NaTl (Fd-3m), (001) surface, 17.3 Å film | r²SCAN+SOC (remark: doubtful: it includes the strain energy of another functional's geometry) | surface energy: 0.4 J/m2
MnP-type PtSi(001) surface, 14.8 Å thick | DFT (r2SCAN) | surface energy: 1.6 J/m2
orthorhombic TaRuO4 (tantalum ruthenium oxide) (Cmmm, No. 65), (100) slab, 9.6 Å thick | DFT (LDA) | surface energy: 1.7 J/m2
TaNi2 (I4/mmm), (110) surface, 6.7 Å film | DFT-PBEsol (remark: doubtful: it includes the strain energy of another functional's geometry) | surface energy: 2.7 J/m2
δ-NW(11-20) surface (P-6m2, No. 187), 10.0 Å thick | r²SCAN+rVV10 (remark: doubtful: it includes the strain energy of another functional's geometry) | surface energy: 2.3 J/m2
monoclinic ordered YSc1.5Al0.5N3(010) surface (C2/m, No. 12), 4.9 Å thick | rVV10 (remark: doubtful: it includes the strain energy of another functional's geometry) | surface energy: 2.7 J/m2
rhombohedral Li2O6SbTa(11-20) surface (R-3, No. 148), 7.8 Å thick | PW91 (remark: doubtful: it includes the strain energy of another functional's geometry) | surface energy: 1.3 J/m2
β-Si3N4 (P63/m), (0001) surface, 4.4 Å film | PET-MAD-S 1.6+D3(BJ) (machine-learned potential) | surface energy: 3.3 J/m2; vs expt.: Si3N4 (phase not stated): mean surface energy = 1.8 J/m² (clean powder)
orthorhombic WCrSi4 (tungsten chromium silicide) (Cmmm, No. 65), (100) slab, 4.5 Å thick | PET-OMat-S (machine-learned potential) | surface energy: 1.9 J/m2
Heusler GeMnNi2(110) surface (Fm-3m, No. 225), 8.2 Å thick | DFT-PBEsol (remark: doubtful: it includes the strain energy of another functional's geometry) | surface energy: 1.6 J/m2
hcp Cu(11-20) surface, 3.8 Å thick | DFT-PBEsol (remark: doubtful: it includes the strain energy of another functional's geometry) | surface energy: 2.2 J/m2; vs expt.: Cu (Fm-3m): mean surface energy = 1.75 J/m² (in ultra high vacuum or helium)
hexagonal Lu2O3(0001) surface, 5.8 Å thick | DFT-PBE | surface energy: 0.7 J/m2
MgSnAs2 (R3m), (11-20) surface, 8.6 Å film | DFT-PBE | surface energy: 0.5 J/m2
monoclinic AuSe (gold selenide) (C2/m, No. 12), (010) slab, 3.7 Å thick | PET-OMAD-S (machine-learned potential) | surface energy: 0.6 J/m2
hexagonal Pb-Ti compound PbTi3(0001) surface (P6_3/mmc, No. 194), 4.7 Å thick | DFT-PBE (remark: doubtful: it includes the strain energy of another functional's geometry) | surface energy: 1.3 J/m2
orthorhombic CN2Nb2Zr(010) surface (Immm, No. 71), 4.5 Å thick | MACE-MPA-0 (machine-learned potential) | surface energy: 1.6 J/m2
3C-Ag(001) surface, 8.2 Å thick | DFT-PBE (remark: doubtful: it includes the strain energy of another functional's geometry) | surface energy: 0.8 J/m2; vs expt.: Ag (Fm-3m): mean surface energy = 1.13 J/m² (solid-vapor interface)
monoclinic CaCdF4 (calcium cadmium fluoride) (C2/m, No. 12), (100) slab, 12.5 Å thick | SevenNet-l3i5 (machine-learned potential) | surface energy: 0.4 J/m2
InCl (Cmcm), (001) surface, 15.8 Å film | DFT-PBEsol (remark: doubtful: it includes the strain energy of another functional's geometry) | surface energy: 0.2 J/m2
rhombohedral ordered In0.5Ga0.5P0.75As0.25(11-20) surface (R3m, No. 160), 10.2 Å thick | PET-OMAD-S (machine-learned potential) | surface energy: 0.6 J/m2
monoclinic ordered In0.5Ga0.5P0.5As0.5(010) surface (Cm, No. 8), 6.2 Å thick | PBE+D3 (remark: doubtful: it includes the strain energy of another functional's geometry) | surface energy: 0.7 J/m2
rhombohedral ordered Sc0.25In0.25Al0.5N(11-20) surface (R-3m, No. 166), 6.2 Å thick | PET-MAD-S 1.6+D3(BJ) (machine-learned potential) | surface energy: 2.6 J/m2
rhombohedral C2SiV(11-20) surface (R3m, No. 160), 9.3 Å thick | PET-OMAD-S (machine-learned potential) | surface energy: 2.3 J/m2
tetragonal Ni2B (nickel boride) (I4/mcm, No. 140), (101) slab, 6.5 Å thick | DFT-PBE | surface energy: 2.2 J/m2